DFT results

Formula	Functional	Distance to the nearest Mg atom (at the easiest hop's saddle) [Å]	Height above the clean surface's outermost atom (at the easiest hop's saddle) [Å]	Magnitude of its Hirshfeld spin moment (at the easiest hop's saddle) [μB]
a single Cl adatom on Mg(0001)	r²SCAN+rVV10	2.45	1.80	0.00